DFT results

RuO(C$_{2}$H$_{5}$)F$_{3}$* → RuOF$_{3}$* + C$_{2}$H$_{5}$* on Ru(0001) | harmonic transition-state theory on rev-vdW-DF2 (remark: this method missed its lab check on barriers; further bonds break past the saddle) | log10 of the forward rate constant in s⁻¹ at 200 °C: 7.2 | log10 of the forward rate constant in s⁻¹ at 300 °C: 8.3 | log10 of the forward rate constant in s⁻¹ at 400 °C: 9.0 | log10 of the reverse rate constant in s⁻¹ at 300 °C, per site at unit coverages: 6.4
CCHCHCHCC* dissociation to CCCHCHCC* + H* at the (321) surface of molybdenum | harmonic transition-state theory on r2SCAN+rVV10//rev-vdW-DF2 (remark: the same calculation in rev-vdW-DF2 missed its lab check on barriers) | log10 of the forward rate constant in s⁻¹ at 200 °C: 4.2 | log10 of the forward rate constant in s⁻¹ at 300 °C: 5.8 | log10 of the forward rate constant in s⁻¹ at 400 °C: 7.0 | log10 of the reverse rate constant in s⁻¹ at 300 °C, per site at unit coverages: 1.8